Computed values

Crystal	Space group	Theory	Result
hexagonal potassium fluorogermanate	P6₃mc	r²SCAN	hole effective mass in the ab plane 14 m_e; c-axis hole effective mass 20 m_e
Ca₄SbI₅	C2/m	r2SCAN+rVV10	hole mass along the b-axis 0.28 m_e; mh* (9° from c) 5.4 m_e; hole effective mass at 9° from the normal to the bc plane 11 m_e
BaPuBr₄	C2/c	r2SCAN+rVV10	mh* (2° from c) 18 m_e
Cs₂Rb₂ZnP₂	R3̄m	r2SCAN+rVV10	hole effective mass in the ab plane 2.0 m_e; c-axis hole effective mass 1.2 m_e
AgAs₂O₆	C2/c	r²SCAN	a-axis hole mass mh,a 1.8 m_e; hole mass along the b-axis 3.1 m_e; effective hole mass along the ab-plane normal 9.9 m_e
C13H12BrF3O2	P21	r2SCAN+rVV10	hole mass along the b-axis 9.2 m_e; mh* (6° from a) 25 m_e
Li₄Hf₃S₈	R3̄m	r²SCAN	hole effective mass in the ab plane 0.60 m_e; c-axis hole effective mass 7.0 m_e
BeSc₆Br₁₀	P1̄	r2SCAN+rVV10	hole effective mass at 16° from the b axis 2.6 m_e; hole effective mass at 10° from the normal to the bc plane 3.1 m_e; mh* (8° from c) 6.0 m_e
Ta₃SeBr₄Cl₃	P3m1	r2SCAN+rVV10	hole effective mass in the ab plane 7.3 m_e; c-axis hole effective mass 9.8 m_e
Mn₇F₁₆	R3̄	r2SCAN+U	hole effective mass in the ab plane 5.8 m_e; c-axis hole effective mass 29 m_e
Rb3TaTe2S2	Fmm2	r2SCAN+rVV10	hole mass along the b-axis 0.62 m_e; c-axis hole effective mass 1.0 m_e; a-axis hole mass mh,a 16 m_e
WMo2S6	P-6m2	r2SCAN+rVV10	hole effective mass in the ab plane 0.75 m_e; c-axis hole effective mass 2.6 m_e